Simulation summary

silicon in Fd3̄m, cubic, silicon recoil atom, 144-atom simulation box at 0 K, one trajectory at recoil energy 20.6 eV, 4 bonded Si neighbours, knock-on along [0.78 0.26 1] at 25° to the direction towards one of them, Si atom 3.7 Å forward along the recoil axis and 0.9 Å off it; r2SCAN molecular dynamics; primary knock-on atom (PKA) kinetic energy Ek at a simulation time of 37.51 fs: 3.54 eV; primary knock-on atom (PKA) kinetic energy Ek at a simulation time of 55.03 fs: 0.96 eV; primary knock-on atom (PKA) kinetic energy Ek at a simulation time of 81.7 fs: 0.08 eV
iridium in Fm3̄m, cubic, randomly distributed Al_Ir substitutional defects, 2.9 for every 100 atomic sites of the perfect crystal; PBEsol; density of states at the Fermi level: 0.88 states/(eV atom)
Mo-doped Pd(111) (one substitutional Mo in the topmost layer); rev-vdW-DF2 (remark: this method missed its lab check on pure metals); Mo-for-Pd substitution energy vs. solid molybdenum and palladium: -0.43 eV; solute segregation energy (zero at the corresponding site 4.5 Å deep, negative where this site is more stable): 0.84 eV
the aqueous reaction HF + Ti(OH)3(OTiF3) → TiF4 + Ti(OH)4, undissociated molecules at 1 mol/L in pure water, no explicit solvent; ωB97M-V/SMD//B3LYP-D4 (remark: checked against only a few measurements; the continuum hydrates HF too weakly); change in Gibbs energy on reaction at 25 °C: -12.5 kJ mol⁻¹; ΔrE (electronic): 3.1 kJ mol⁻¹
fluorine interstitial in the subsurface region of tetragonal MoSi₂(112) (Si-terminated), areal fluorine concentration 1.2 nm⁻², lowest-energy configuration with the atom 2.15–4.3 Å below the surface; r2SCAN+rVV10 on rescaled rev-vdW-DF2 geometries (remark: the same calculation in rev-vdW-DF2 missed its lab check on pure metals); ΔE_abs(F) vs. HF(g) − ½ H₂(g) (< 0 exothermic): 4.46 eV; energy difference ΔE with respect to F at the surface adsorption site: 6.37 eV
aqueous-phase scission of the Si-C linkage by F⁻ in the Si(OH)F₂-CH₃ cluster representing a low-κ organosilicate dielectric, microsolvated by 3 extra waters, 1 mol/L etchant, associative route; ωB97M-V/C-PCM//B3LYP-D4 (remark: this method missed its lab check; the change with temperature is unreliable); log10 k (Eyring, per bond, k in s⁻¹, 80 °C, 1 M etchant): -10.1
bulk crystalline AlF₃ in R-3c, etch reaction AlF3(s) + 3 HBr(g) → AlBr3(g) + 3 HF(g); rev-vdW-DF2//r2SCAN+rVV10 (remark: only r2SCAN+rVV10 has a lab check's verdict); overall reaction energy per atom removed: 3.56 eV
CH₃NH* → CH₃N* + H* on the Si-terminated tetragonal WSi₂(112) surface; harmonic transition-state theory on optB88-vdW//rev-vdW-DF2 (remark: the same calculation in rev-vdW-DF2 missed its lab check on barriers; the surface itself rearranges); log10 of the forward rate constant in s⁻¹ at 200 °C: -4.0; log10 of the forward rate constant in s⁻¹ at 300 °C: -1.3; log10 of the forward rate constant in s⁻¹ at 400 °C: 0.7; log10 of the reverse reaction rate per site in s⁻¹ at unit coverages and 300 °C: -2.0